Relaxed structures from a DFT study of Ru(acac)2(CO)2 adsorbed on Ru(10-15) precovered with 5.9 O per nm²

They can include metastable forms and reference structures, such as a clean host or a free molecule. Learned potentials proposed many of the starting structures, and made any amorphous part.

A slab (C12H14O16Ru101), relaxed in rev-vdW-DF2 with the first 50 atoms held:
143
Lattice="14.2115 0 0 -6.4626 11.9131 0 0 0 30" pbc="T T F"
Ru 7.378 0.919 6
Ru 6.086 3.301 6
Ru 4.793 5.684 6
Ru 3.501 8.067 6
Ru 2.208 10.449 6
Ru 0.273 0.148 6.134
Ru -1.02 2.53 6.134
Ru -2.312 4.913 6.134
Ru -3.605 7.296 6.134
Ru -4.897 9.678 6.134
Ru 4.793 1.058 6.803
Ru 3.501 3.441 6.803
Ru 2.208 5.824 6.803
Ru 0.916 8.206 6.803
Ru -0.377 10.589 6.803
Ru 11.899 0.287 6.937
Ru 10.607 2.67 6.937
Ru 9.314 5.053 6.937
Ru 8.022 7.435 6.937
Ru 6.729 9.818 6.937
Ru 2.208 1.198 7.607
Ru 0.916 3.581 7.607
Ru -0.377 5.963 7.607
Ru -1.669 8.346 7.607
Ru -2.962 10.729 7.607
Ru 9.314 0.427 7.741
Ru 8.022 2.81 7.741
Ru 6.729 5.192 7.741
Ru 5.437 7.575 7.741
Ru 4.144 9.957 7.741
Ru -0.377 1.338 8.411
Ru -1.669 3.72 8.411
Ru -2.962 6.103 8.411
Ru -4.254 8.485 8.411
Ru -5.547 10.868 8.411
Ru 6.729 0.567 8.544
Ru 5.437 2.949 8.544
Ru 4.144 5.332 8.544
Ru 2.852 7.714 8.544
Ru 1.559 10.097 8.544
Ru 11.25 1.477 9.214
Ru 9.957 3.86 9.214
Ru 8.665 6.242 9.214
Ru 7.372 8.625 9.214
Ru 6.08 11.008 9.214
Ru 4.144 0.706 9.348
Ru 2.852 3.089 9.348
Ru 1.559 5.471 9.348
Ru 0.267 7.854 9.348
Ru -1.026 10.237 9.348
Ru 8.665 1.61 10.011
Ru 7.39 4.013 10.031
Ru 6.07 6.374 10.002
Ru 4.806 8.761 10.011
Ru 3.495 11.154 10.038
Ru 1.579 0.834 10.117
Ru 0.262 3.257 10.123
Ru -1.015 5.609 10.134
Ru -2.323 8.012 10.117
Ru -3.608 10.382 10.138
Ru 6.075 1.754 10.765
Ru 4.768 4.135 10.799
Ru 3.472 6.497 10.821
Ru 2.188 8.907 10.778
Ru 0.898 11.28 10.773
Ru 11.85 3.327 10.905
Ru 9.306 8.152 10.947
Ru 7.99 10.499 10.936
Ru 13.138 0.97 10.963
Ru 10.578 5.737 10.953
Ru 3.507 1.885 11.612
Ru 2.167 4.28 11.596
Ru 0.9 6.62 11.601
Ru -0.404 9.049 11.624
Ru -1.645 11.426 11.601
Ru 10.622 1.162 11.844
Ru 9.311 3.535 11.828
Ru 8.051 5.89 11.759
Ru 6.73 8.306 11.754
Ru 5.433 10.591 11.832
Ru 0.915 2.053 12.268
Ru -1.681 6.841 12.287
Ru -0.391 4.42 12.372
Ru 4.086 8.472 12.45
Ru -2.995 9.174 12.37
Ru 6.714 3.514 12.507
Ru 5.359 5.993 12.514
Ru -4.294 11.59 12.52
Ru 8.033 1.288 12.586
Ru 2.869 10.767 12.644
Ru 11.287 4.663 13.207
Ru 10.071 6.843 13.241
O 6.957 6.866 13.152
Ru 8.691 9.405 13.226
Ru 7.372 11.723 13.173
Ru 5.394 1.413 13.285
Ru 12.586 2.134 13.268
Ru 4.262 3.739 13.295
Ru 1.548 8.614 13.283
Ru 2.898 6.177 13.362
Ru 0.319 10.883 13.359
O 9.657 0.61 13.547
O 8.343 3.059 13.58
O 4.53 10.07 13.607
C 2.178 0.914 14.071
O -1.261 3.88 14.083
O 1.703 2.042 14.274
H -1.209 7.288 14.369
O 9.019 7.991 14.393
O -2.531 9.741 14.438
O 12.877 0.712 14.518
O 3.505 4.785 14.603
O 1.944 7.371 14.58
O 10.589 5.663 14.674
C -1.376 9.372 14.974
O 4.868 0.506 15.106
C -1.231 7.923 15.292
Ru -3.469 11.477 15.315
C -0.405 11.723 15.287
C -0.387 10.285 15.4
O -5.284 10.484 15.386
H 7.162 1.618 15.732
H -2.121 7.579 15.845
H -0.306 7.696 15.836
H 7.024 8.457 15.776
H 6.444 10.138 15.809
H 0.43 9.858 15.986
H 8.061 0.118 16.054
C 7.067 0.586 16.1
C 7.056 9.399 16.348
C 8.476 9.866 16.442
C 2.367 0.836 16.508
O -2.805 10.492 17.045
H 6.733 0.623 17.152
O 2.018 1.581 17.313
H 6.633 9.216 17.342
C -4.981 9.613 17.59
C -3.608 9.845 17.809
H 8.705 9.092 18.389
H -2.256 8.483 18.741
C -2.958 9.276 19.042
H -2.37 10.058 19.543
H -3.688 8.852 19.739

A slab (C12H14O16Ru101), relaxed in rev-vdW-DF2 with the first 50 atoms held:
143
Lattice="14.2115 0 0 -6.4626 11.9131 0 0 0 30" pbc="T T F"
Ru 7.378 0.919 6
Ru 6.086 3.301 6
Ru 4.793 5.684 6
Ru 3.501 8.067 6
Ru 2.208 10.449 6
Ru 0.273 0.148 6.134
Ru -1.02 2.53 6.134
Ru -2.312 4.913 6.134
Ru -3.605 7.296 6.134
Ru -4.897 9.678 6.134
Ru 4.793 1.058 6.803
Ru 3.501 3.441 6.803
Ru 2.208 5.824 6.803
Ru 0.916 8.206 6.803
Ru -0.377 10.589 6.803
Ru 11.899 0.287 6.937
Ru 10.607 2.67 6.937
Ru 9.314 5.053 6.937
Ru 8.022 7.435 6.937
Ru 6.729 9.818 6.937
Ru 2.208 1.198 7.607
Ru 0.916 3.581 7.607
Ru -0.377 5.963 7.607
Ru -1.669 8.346 7.607
Ru -2.962 10.729 7.607
Ru 9.314 0.427 7.741
Ru 8.022 2.81 7.741
Ru 6.729 5.192 7.741
Ru 5.437 7.575 7.741
Ru 4.144 9.957 7.741
Ru -0.377 1.338 8.411
Ru -1.669 3.72 8.411
Ru -2.962 6.103 8.411
Ru -4.254 8.485 8.411
Ru -5.547 10.868 8.411
Ru 6.729 0.567 8.544
Ru 5.437 2.949 8.544
Ru 4.144 5.332 8.544
Ru 2.852 7.714 8.544
Ru 1.559 10.097 8.544
Ru 11.25 1.477 9.214
Ru 9.957 3.86 9.214
Ru 8.665 6.242 9.214
Ru 7.372 8.625 9.214
Ru 6.08 11.008 9.214
Ru 4.144 0.706 9.348
Ru 2.852 3.089 9.348
Ru 1.559 5.471 9.348
Ru 0.267 7.854 9.348
Ru -1.026 10.237 9.348
Ru 8.649 1.608 9.977
Ru 7.39 3.988 10.017
Ru 6.097 6.393 10.018
Ru 4.773 8.755 9.985
Ru 3.522 11.165 10.029
Ru 1.574 0.834 10.107
Ru 0.269 3.258 10.112
Ru -1.022 5.621 10.144
Ru -3.618 10.387 10.136
Ru -2.313 8.018 10.151
Ru 6.062 1.727 10.778
Ru 4.782 4.112 10.787
Ru 3.455 6.516 10.809
Ru 2.218 8.9 10.79
Ru 0.9 11.301 10.794
Ru 13.151 0.975 10.937
Ru 11.882 3.376 10.912
Ru 10.559 5.743 10.945
Ru 8.034 10.498 10.945
Ru 9.281 8.111 10.995
Ru 3.507 1.883 11.603
Ru 2.182 4.29 11.587
Ru 0.882 6.611 11.61
Ru -0.407 9.039 11.641
Ru -1.698 11.435 11.604
Ru 6.736 8.267 11.729
Ru 10.642 1.102 11.761
Ru 9.343 3.535 11.768
Ru 7.954 5.834 11.829
Ru 5.423 10.684 11.759
Ru 0.9 2.058 12.259
Ru -1.617 6.862 12.339
Ru -0.335 4.409 12.362
Ru -2.984 9.261 12.378
Ru 7.941 1.274 12.506
Ru 5.441 5.958 12.469
Ru 4.128 8.35 12.496
Ru 2.751 10.746 12.506
Ru -4.324 11.597 12.506
Ru 6.627 3.646 12.55
O 9.589 2.098 13.178
Ru 12.62 2.163 13.219
Ru 11.315 4.604 13.157
O 5.739 9.265 13.186
Ru 8.667 9.355 13.205
Ru 7.32 11.806 13.155
Ru 5.48 1.464 13.314
Ru 4.151 3.742 13.299
Ru 9.92 6.948 13.26
Ru 1.63 8.621 13.315
Ru 2.876 6.225 13.362
Ru 0.371 10.882 13.354
O 7.016 5.329 13.597
C 2.058 0.922 14.048
O -2.614 6.397 14.017
O -1.248 3.932 14.081
O 8.47 7.649 14.154
O 1.705 2.09 14.259
O -2.445 9.928 14.422
O 2.061 10.347 14.363
O 13.088 0.853 14.602
O 3.344 4.75 14.593
O 2.117 7.374 14.67
H -0.865 7.701 14.743
C -1.206 9.84 14.95
O 4.429 0.882 15.134
C 5.696 0.457 15.343
O -5.225 10.114 15.304
Ru -3.646 11.462 15.277
C -0.458 10.96 15.394
C -0.838 8.493 15.501
H 6.545 9.561 15.648
H 6.375 2.431 15.923
H 7.183 7.953 16.019
H 0.156 8.499 15.965
H 0.408 10.711 16.011
H 7.615 1.149 16.061
C 6.548 1.379 16.186
H -1.596 8.224 16.258
C 1.858 0.642 16.443
C 7.162 8.998 16.364
C 8.548 9.56 16.407
O -2.87 10.632 17.047
H 6.271 1.241 17.247
O 1.298 1.265 17.232
H 6.706 9.032 17.361
C -4.914 9.482 17.582
C -3.588 9.905 17.819
H 8.81 8.967 18.409
H -1.91 9.117 18.883
C -2.912 9.51 19.104
H -3.483 8.762 19.665
H -2.777 10.406 19.729

A slab (C12H14O16Ru101), relaxed in rev-vdW-DF2 with the first 50 atoms held:
143
Lattice="14.2115 0 0 -6.4626 11.9131 0 0 0 30" pbc="T T F"
Ru 7.378 0.919 6
Ru 6.086 3.301 6
Ru 4.793 5.684 6
Ru 3.501 8.067 6
Ru 2.208 10.449 6
Ru 0.273 0.148 6.134
Ru -1.02 2.53 6.134
Ru -2.312 4.913 6.134
Ru -3.605 7.296 6.134
Ru -4.897 9.678 6.134
Ru 4.793 1.058 6.803
Ru 3.501 3.441 6.803
Ru 2.208 5.824 6.803
Ru 0.916 8.206 6.803
Ru -0.377 10.589 6.803
Ru 11.899 0.287 6.937
Ru 10.607 2.67 6.937
Ru 9.314 5.053 6.937
Ru 8.022 7.435 6.937
Ru 6.729 9.818 6.937
Ru 2.208 1.198 7.607
Ru 0.916 3.581 7.607
Ru -0.377 5.963 7.607
Ru -1.669 8.346 7.607
Ru -2.962 10.729 7.607
Ru 9.314 0.427 7.741
Ru 8.022 2.81 7.741
Ru 6.729 5.192 7.741
Ru 5.437 7.575 7.741
Ru 4.144 9.957 7.741
Ru -0.377 1.338 8.411
Ru -1.669 3.72 8.411
Ru -2.962 6.103 8.411
Ru -4.254 8.485 8.411
Ru -5.547 10.868 8.411
Ru 6.729 0.567 8.544
Ru 5.437 2.949 8.544
Ru 4.144 5.332 8.544
Ru 2.852 7.714 8.544
Ru 1.559 10.097 8.544
Ru 11.25 1.477 9.214
Ru 9.957 3.86 9.214
Ru 8.665 6.242 9.214
Ru 7.372 8.625 9.214
Ru 6.08 11.008 9.214
Ru 4.144 0.706 9.348
Ru 2.852 3.089 9.348
Ru 1.559 5.471 9.348
Ru 0.267 7.854 9.348
Ru -1.026 10.237 9.348
Ru 8.674 1.63 10.028
Ru 7.379 4.012 10.03
Ru 6.085 6.381 10.021
Ru 4.771 8.759 10.001
Ru 3.511 11.152 10.023
Ru 1.565 0.827 10.101
Ru 0.264 3.255 10.111
Ru -1.028 5.619 10.145
Ru -2.315 8.011 10.149
Ru -3.607 10.39 10.14
Ru 6.068 1.742 10.795
Ru 4.77 4.114 10.788
Ru 3.476 6.521 10.816
Ru 2.215 8.897 10.776
Ru 0.899 11.298 10.788
Ru 13.136 0.968 10.939
Ru 11.836 3.346 10.921
Ru 10.584 5.742 10.934
Ru 8.029 10.507 10.932
Ru 9.32 8.121 10.954
Ru 3.489 1.879 11.597
Ru 2.175 4.268 11.596
Ru 0.88 6.605 11.603
Ru -0.407 9.034 11.623
Ru -1.682 11.439 11.61
Ru 6.71 8.245 11.726
Ru 10.598 1.09 11.813
Ru 7.97 5.931 11.771
Ru 5.445 10.66 11.754
Ru 9.289 3.55 11.868
Ru 0.896 2.05 12.257
Ru -1.595 6.868 12.345
Ru -0.348 4.397 12.359
Ru -2.987 9.245 12.39
Ru 6.692 3.543 12.523
Ru 5.369 5.97 12.454
Ru 4.111 8.381 12.503
Ru -4.348 11.556 12.495
Ru 8.068 1.346 12.609
Ru 2.744 10.838 12.619
Ru 8.669 9.286 13.141
Ru 12.589 2.162 13.227
Ru 11.322 4.575 13.158
Ru 9.952 6.918 13.178
O 5.743 9.262 13.198
Ru 7.308 11.799 13.156
Ru 4.247 3.743 13.29
Ru 2.858 6.229 13.342
Ru 1.639 8.6 13.288
Ru 5.407 1.392 13.35
Ru 0.311 10.826 13.369
O 8.073 7.16 13.509
O 9.724 0.64 13.557
O 8.321 3.103 13.614
C 2.016 0.872 14.031
O -2.591 6.404 14.008
O -1.24 3.914 14.09
O 1.705 2.042 14.275
O -2.425 9.916 14.398
O 1.962 10.257 14.394
O 13.01 0.807 14.586
O 3.497 4.807 14.575
O 2.172 7.389 14.676
H -0.815 7.75 14.79
C -1.155 9.895 14.902
O 4.278 0.887 15.142
O -5.148 9.837 15.235
Ru -3.709 11.357 15.244
C 5.569 0.545 15.374
C -0.49 11.068 15.377
C -0.763 8.575 15.512
H 7.563 7.516 15.654
H 6.667 9.036 15.676
H 0.247 8.606 15.939
H 6.086 2.543 16.016
H 0.379 10.863 16.008
H 7.423 1.362 16.12
C 7.414 8.444 16.229
C 6.341 1.5 16.25
H -1.488 8.337 16.31
C 8.695 9.206 16.325
C 1.665 0.436 16.391
O -2.889 10.61 17.021
O 1.025 0.985 17.174
H 7.031 8.189 17.224
H 6.078 1.312 17.308
C -4.783 9.211 17.511
C -3.526 9.798 17.778
H 9.001 8.624 18.322
H -1.875 8.944 18.827
C -2.818 9.463 19.063
H -2.552 10.391 19.588
H -3.42 8.824 19.717

A slab (C12H14O16Ru101), relaxed in rev-vdW-DF2 with the first 50 atoms held:
143
Lattice="14.2115 0 0 -6.4626 11.9131 0 0 0 30" pbc="T T F"
Ru 7.378 0.919 6
Ru 6.086 3.301 6
Ru 4.793 5.684 6
Ru 3.501 8.067 6
Ru 2.208 10.449 6
Ru 0.273 0.148 6.134
Ru -1.02 2.53 6.134
Ru -2.312 4.913 6.134
Ru -3.605 7.296 6.134
Ru -4.897 9.678 6.134
Ru 4.793 1.058 6.803
Ru 3.501 3.441 6.803
Ru 2.208 5.824 6.803
Ru 0.916 8.206 6.803
Ru -0.377 10.589 6.803
Ru 11.899 0.287 6.937
Ru 10.607 2.67 6.937
Ru 9.314 5.053 6.937
Ru 8.022 7.435 6.937
Ru 6.729 9.818 6.937
Ru 2.208 1.198 7.607
Ru 0.916 3.581 7.607
Ru -0.377 5.963 7.607
Ru -1.669 8.346 7.607
Ru -2.962 10.729 7.607
Ru 9.314 0.427 7.741
Ru 8.022 2.81 7.741
Ru 6.729 5.192 7.741
Ru 5.437 7.575 7.741
Ru 4.144 9.957 7.741
Ru -0.377 1.338 8.411
Ru -1.669 3.72 8.411
Ru -2.962 6.103 8.411
Ru -4.254 8.485 8.411
Ru -5.547 10.868 8.411
Ru 6.729 0.567 8.544
Ru 5.437 2.949 8.544
Ru 4.144 5.332 8.544
Ru 2.852 7.714 8.544
Ru 1.559 10.097 8.544
Ru 11.25 1.477 9.214
Ru 9.957 3.86 9.214
Ru 8.665 6.242 9.214
Ru 7.372 8.625 9.214
Ru 6.08 11.008 9.214
Ru 4.144 0.706 9.348
Ru 2.852 3.089 9.348
Ru 1.559 5.471 9.348
Ru 0.267 7.854 9.348
Ru -1.026 10.237 9.348
Ru 8.676 1.617 10.017
Ru 7.379 4.006 10.004
Ru 6.071 6.37 9.995
Ru 4.803 8.759 10.007
Ru 3.495 11.15 10.038
Ru 1.571 0.833 10.11
Ru 0.263 3.252 10.111
Ru -1.008 5.618 10.136
Ru -2.319 8.014 10.146
Ru -3.608 10.393 10.142
Ru 6.074 1.746 10.772
Ru 4.77 4.126 10.787
Ru 3.47 6.496 10.815
Ru 2.192 8.906 10.777
Ru 0.906 11.288 10.762
Ru 13.138 0.972 10.946
Ru 11.842 3.341 10.918
Ru 10.563 5.741 10.937
Ru 7.995 10.483 10.94
Ru 9.326 8.14 10.991
Ru 3.503 1.883 11.604
Ru 2.169 4.278 11.595
Ru 0.891 6.629 11.599
Ru -0.409 9.037 11.618
Ru -1.649 11.441 11.601
Ru 6.725 8.306 11.743
Ru 10.616 1.143 11.838
Ru 8.049 5.878 11.765
Ru 5.428 10.593 11.827
Ru 9.286 3.538 11.85
Ru 0.907 2.057 12.254
Ru -1.631 6.845 12.334
Ru -0.323 4.417 12.353
Ru -2.95 9.283 12.388
Ru 6.712 3.512 12.499
Ru 5.337 5.974 12.51
Ru 4.081 8.471 12.45
Ru -4.32 11.595 12.502
Ru 8.056 1.312 12.568
Ru 2.876 10.772 12.63
O 6.919 6.85 13.122
Ru 12.581 2.159 13.233
Ru 11.316 4.57 13.155
Ru 8.641 9.438 13.237
Ru 7.342 11.74 13.168
Ru 5.453 1.409 13.322
Ru 4.252 3.75 13.286
Ru 10.024 6.93 13.26
Ru 1.544 8.623 13.288
Ru 0.276 10.823 13.339
Ru 2.899 6.177 13.361
O 9.642 0.603 13.556
O 8.338 3.073 13.601
O 4.532 10.058 13.611
C 2.108 0.936 14.047
O -2.538 6.33 14.048
O -1.221 3.906 14.057
O 1.71 2.093 14.245
O 8.804 7.807 14.295
O -2.367 9.993 14.394
O 12.991 0.791 14.541
O 3.518 4.794 14.611
O 2.008 7.391 14.581
H -0.851 7.697 14.758
C -1.099 9.858 14.901
O 4.534 0.889 15.183
C 5.814 0.459 15.343
O -5.202 10.233 15.314
Ru -3.568 11.508 15.292
C -0.334 10.964 15.4
C -0.82 8.505 15.498
H 6.52 9.852 15.72
H 6.533 2.449 15.814
H 7.117 8.187 15.862
H 7.761 1.165 15.962
H 0.156 8.478 15.999
H 0.507 10.699 16.048
C 6.701 1.405 16.116
H -1.613 8.29 16.234
C 7.136 9.179 16.339
C 8.541 9.69 16.41
C 1.979 0.715 16.467
O -2.826 10.615 17.049
H 6.46 1.318 17.191
O 1.448 1.367 17.253
H 6.701 9.097 17.342
C -4.935 9.586 17.591
C -3.583 9.932 17.823
H 8.762 9.1 18.419
H -2.213 8.649 18.836
C -2.918 9.457 19.087
H -2.332 10.275 19.527
H -3.639 9.074 19.818

A slab (C12H14O16Ru101), relaxed in rev-vdW-DF2 with the first 50 atoms held:
143
Lattice="14.2115 0 0 -6.4626 11.9131 0 0 0 30" pbc="T T F"
Ru 7.378 0.919 6
Ru 6.086 3.301 6
Ru 4.793 5.684 6
Ru 3.501 8.067 6
Ru 2.208 10.449 6
Ru 0.273 0.148 6.134
Ru -1.02 2.53 6.134
Ru -2.312 4.913 6.134
Ru -3.605 7.296 6.134
Ru -4.897 9.678 6.134
Ru 4.793 1.058 6.803
Ru 3.501 3.441 6.803
Ru 2.208 5.824 6.803
Ru 0.916 8.206 6.803
Ru -0.377 10.589 6.803
Ru 11.899 0.287 6.937
Ru 10.607 2.67 6.937
Ru 9.314 5.053 6.937
Ru 8.022 7.435 6.937
Ru 6.729 9.818 6.937
Ru 2.208 1.198 7.607
Ru 0.916 3.581 7.607
Ru -0.377 5.963 7.607
Ru -1.669 8.346 7.607
Ru -2.962 10.729 7.607
Ru 9.314 0.427 7.741
Ru 8.022 2.81 7.741
Ru 6.729 5.192 7.741
Ru 5.437 7.575 7.741
Ru 4.144 9.957 7.741
Ru -0.377 1.338 8.411
Ru -1.669 3.72 8.411
Ru -2.962 6.103 8.411
Ru -4.254 8.485 8.411
Ru -5.547 10.868 8.411
Ru 6.729 0.567 8.544
Ru 5.437 2.949 8.544
Ru 4.144 5.332 8.544
Ru 2.852 7.714 8.544
Ru 1.559 10.097 8.544
Ru 11.25 1.477 9.214
Ru 9.957 3.86 9.214
Ru 8.665 6.242 9.214
Ru 7.372 8.625 9.214
Ru 6.08 11.008 9.214
Ru 4.144 0.706 9.348
Ru 2.852 3.089 9.348
Ru 1.559 5.471 9.348
Ru 0.267 7.854 9.348
Ru -1.026 10.237 9.348
Ru 8.669 1.615 10.01
Ru 7.384 4.002 10.023
Ru 6.066 6.374 10.004
Ru 4.811 8.766 10.032
Ru 3.503 11.15 10.017
Ru 1.573 0.844 10.141
Ru 0.282 3.234 10.14
Ru -1.025 5.625 10.144
Ru -2.304 7.989 10.124
Ru -3.61 10.386 10.129
Ru 6.081 1.761 10.803
Ru 4.797 4.137 10.795
Ru 3.479 6.512 10.799
Ru 2.206 8.923 10.787
Ru 0.915 11.286 10.779
Ru 13.166 0.97 10.932
Ru 11.882 3.349 10.927
Ru 10.577 5.761 10.937
Ru 9.291 8.127 10.939
Ru 7.996 10.507 10.939
Ru 3.473 1.889 11.635
Ru 2.172 4.28 11.636
Ru 0.881 6.643 11.609
Ru -1.697 11.409 11.607
Ru 10.592 1.156 11.74
Ru 9.289 3.49 11.747
Ru 7.972 5.855 11.703
Ru 6.73 8.211 11.738
Ru -0.413 9.04 11.665
Ru 5.402 10.63 11.863
Ru -2.969 9.191 12.309
Ru -4.154 11.593 12.35
Ru 0.98 2.075 12.364
Ru -0.328 4.462 12.365
Ru -1.634 6.861 12.358
Ru 8.012 1.259 12.451
Ru 6.715 3.619 12.475
Ru 5.361 6.026 12.461
Ru 4.142 8.438 12.494
Ru 2.845 10.74 12.556
Ru 12.56 2.188 13.145
Ru 11.241 4.545 13.124
Ru 7.402 11.748 13.139
Ru 9.859 6.962 13.191
Ru 8.653 9.309 13.181
Ru 5.452 1.467 13.331
Ru 4.204 3.817 13.347
Ru 1.52 8.587 13.29
Ru 0.364 10.904 13.276
Ru 2.885 6.167 13.365
O 7.987 7.515 13.535
O 4.468 10.13 13.605
O 0.03 1.567 14.048
O -1.302 3.951 14.033
O -2.684 6.371 13.976
O -5.109 11.008 13.992
O 6.025 0.012 14.558
O 1.895 7.365 14.595
O 4.883 2.627 14.711
O 3.46 4.975 14.708
H -2.335 9.759 14.904
H -3.972 11.729 15.944
C -2.401 9.633 16.005
H 1.589 1.943 16.065
O 7.885 1.845 16.151
H -3.417 9.277 16.229
H -1.661 8.884 16.313
H 2.724 3.293 16.408
C 3.378 0.068 16.524
C -2.128 10.96 16.668
C 2.323 2.338 16.778
C 7.169 1.409 16.946
C 3.454 1.38 17.027
O -1.011 11.025 17.292
O 4.423 1.853 17.717
H 1.815 2.548 17.733
Ru 6.066 0.772 18.322
C 1.067 11.747 19.019
O 6.475 2.468 19.409
O 1.966 11.163 19.448
O 4.768 0.086 19.781
H 5.782 4.954 20.157
C 5.782 2.839 20.421
C 4.352 0.799 20.759
C 6.115 4.223 20.91
H 7.204 4.331 21.006
H -4.019 11.777 20.983
C 4.785 2.096 21.077
C 3.304 0.135 21.613
H 4.318 2.569 21.939
H 5.634 4.454 21.867
H -2.755 11.111 22.024
H 2.966 0.776 22.434

A slab (C12H14O16Ru101), relaxed in rev-vdW-DF2 with the first 50 atoms held:
143
Lattice="14.2115 0 0 -6.4626 11.9131 0 0 0 30" pbc="T T F"
Ru 7.378 0.919 6
Ru 6.086 3.302 6
Ru 4.793 5.684 6
Ru 3.501 8.067 6
Ru 2.208 10.449 6
Ru 0.273 0.148 6.134
Ru -1.02 2.53 6.134
Ru -2.312 4.913 6.134
Ru -3.605 7.296 6.134
Ru -4.897 9.678 6.134
Ru 4.793 1.058 6.804
Ru 3.501 3.441 6.804
Ru 2.208 5.824 6.804
Ru 0.916 8.206 6.804
Ru -0.377 10.589 6.804
Ru 11.899 0.288 6.937
Ru 10.607 2.67 6.937
Ru 9.314 5.053 6.937
Ru 8.022 7.435 6.937
Ru 6.729 9.818 6.937
Ru 2.208 1.198 7.607
Ru 0.916 3.581 7.607
Ru -0.377 5.963 7.607
Ru -1.669 8.346 7.607
Ru -2.962 10.728 7.607
Ru 9.314 0.427 7.741
Ru 8.022 2.81 7.741
Ru 6.729 5.192 7.741
Ru 5.437 7.575 7.741
Ru 4.144 9.958 7.741
Ru -0.377 1.338 8.41
Ru -1.669 3.72 8.41
Ru -2.962 6.103 8.41
Ru -4.254 8.485 8.41
Ru -5.547 10.868 8.41
Ru 6.729 0.567 8.544
Ru 5.437 2.949 8.544
Ru 4.144 5.332 8.544
Ru 2.852 7.714 8.544
Ru 1.559 10.097 8.544
Ru 11.25 1.477 9.214
Ru 9.957 3.86 9.214
Ru 8.665 6.242 9.214
Ru 7.372 8.625 9.214
Ru 6.08 11.008 9.214
Ru 4.144 0.706 9.348
Ru 2.852 3.089 9.348
Ru 1.559 5.471 9.348
Ru 0.267 7.854 9.348
Ru -1.026 10.237 9.348
Ru 8.674 1.629 10.026
Ru 7.352 3.992 9.979
Ru 6.097 6.392 10.011
Ru 4.796 8.765 9.998
Ru 3.501 11.147 9.994
Ru 1.564 0.851 10.141
Ru 0.288 3.232 10.136
Ru -1.012 5.619 10.134
Ru -2.306 7.992 10.136
Ru -3.595 10.388 10.131
Ru 6.08 1.74 10.809
Ru 4.782 4.138 10.796
Ru 3.506 6.537 10.789
Ru 2.208 8.904 10.791
Ru 0.9 11.289 10.798
Ru 13.167 0.982 10.929
Ru 11.869 3.368 10.931
Ru 10.607 5.755 10.93
Ru 9.272 8.107 10.936
Ru 7.994 10.495 10.928
Ru 3.451 1.853 11.597
Ru 2.169 4.263 11.643
Ru 0.882 6.644 11.636
Ru -0.442 9.041 11.596
Ru 10.591 1.108 11.725
Ru 6.699 8.26 11.736
Ru -1.704 11.418 11.675
Ru 9.345 3.485 11.765
Ru 8.002 5.926 11.791
Ru 5.394 10.631 11.755
Ru 0.966 2.057 12.366
Ru -0.338 4.438 12.361
Ru -1.603 6.847 12.368
Ru -2.944 9.196 12.36
Ru 2.861 10.819 12.426
Ru -4.234 11.584 12.36
Ru 7.979 1.2 12.525
Ru 6.689 3.608 12.488
Ru 5.398 5.977 12.522
Ru 4.076 8.472 12.543
Ru 12.53 2.188 13.141
Ru 11.304 4.568 13.15
Ru 8.662 9.313 13.148
Ru 7.338 11.691 13.132
O 8.295 4.478 13.193
Ru 9.988 6.983 13.154
Ru 5.451 1.401 13.302
Ru 4.119 3.898 13.289
Ru 2.999 6.263 13.348
Ru 1.624 8.477 13.28
Ru 0.25 10.966 13.279
O -0.026 1.518 14.017
O -2.565 6.322 14.037
O -5.219 11.063 14.036
O -1.266 3.911 14.066
O -3.882 8.713 14.077
O 4.598 5.53 14.36
O 3.251 8.004 14.361
O 4.547 2.457 14.519
O 0.67 9.662 14.506
O 8.812 1.555 14.703
H -2.718 11.134 15.127
C 8.323 1.29 15.739
C -2.68 11.023 16.224
O 5.709 0.419 16.504
H 4.903 4.697 16.529
H -3.118 10.051 16.481
H -3.286 11.842 16.64
C -1.257 11.156 16.679
H 2.104 8.419 16.862
O 6.689 2.91 17.195
H -1.119 9.106 17.213
C -0.571 10.046 17.18
Ru 7.495 1.022 17.348
C 0.803 9.986 17.482
O 1.623 10.97 17.548
C 5.249 4.709 17.573
H 6.079 5.43 17.619
C 1.445 8.646 17.716
H 0.703 7.845 17.813
C 5.752 3.345 17.954
C 9.025 1.643 18.246
H 4.438 5.048 18.227
H 2.076 8.686 18.615
O 9.961 2.017 18.806
O 6.489 0.672 19.115
C 5.199 2.687 19.069
C 5.579 1.444 19.589
H 4.404 3.214 19.594
H -2.033 11.849 20.571
C 4.893 0.904 20.816
H 4.127 1.586 21.2
H 5.64 0.713 21.599
